W4MoN5 (space group P-6m2), -1% biaxial strain in the (0001) plane by LAK -> density of states within about 0.2 eV of the Fermi level 0.504 states/eV per atom, mean in-plane stress, positive in tension -6.890 GPa
hexagonal Pd$_{2}$La (space group P6/mmm, hexagonal), +2% biaxial strain parallel to (0001) by DFT (PBE) -> density of states within about 0.2 eV of the Fermi level 0.553 states/eV per atom, mean Fermi velocity 4.483 10⁵ m/s, mean in-plane stress, positive in tension 3.770 GPa
Ag (space group Im-3m) by DFT (PBE) (remark: doubtful) -> density of states within about 0.2 eV of the Fermi level 0.275 states/eV per atom
tetragonal strontium disilicide, +0.75% biaxial strain parallel to (001) by revTPSS -> density of states within about 0.2 eV of the Fermi level 0.276 states/eV per atom
orthorhombic Pt$_{2}$GeSi (space group Pmc2$_{1}$, orthorhombic) by rVV10 -> density of states within about 0.2 eV of the Fermi level 0.236 states/eV per atom
hexagonal Ag$_{2}$Li (space group P$\bar{6}$2m, hexagonal), -3.6% [1$\bar{1}$00] uniaxial strain by DFT (PBE) (remark: doubtful: the k-mesh, or the interpolation on it, may be too coarse) -> density of states within about 0.2 eV of the Fermi level 0.253 states/eV per atom
monoclinic SnCo$_{3}$Nb$_{3}$GeSi$_{2}$ (space group Pm, monoclinic), +2% [100] uniaxial strain by r2SCAN meta-GGA (remark: doubtful: the cells may differ in a second way, such as a distortion that only some of them made, so their differences needn't come from the stated change) -> density of states within about 0.2 eV of the Fermi level 0.790 states/eV per atom, energy relative to the unstrained cell 0.158 meV/atom, uniaxial stress, positive in tension 1.515 GPa
orthorhombic CoSc$_{3}$C$_{4}$ (space group Immm, orthorhombic), +1% biaxial strain parallel to (001) by DFT-LDA -> density of states within about 0.2 eV of the Fermi level 0.413 states/eV per atom